Simulation summary

formula; case; method; remark; quadrupole coupling C_Q of ¹⁷O [MHz]; field-gradient asymmetry η
InGaZnO₄ (amorphous, low density, 4.75 g/cm³); O atom (bonded to 1 Ga and 2 Zn at 1.78 to 1.97 Å), defect-free quenched configuration #1; DFT (r2SCAN); "such values missed their lab check; a learned potential made the glass"; 5.52; 0.47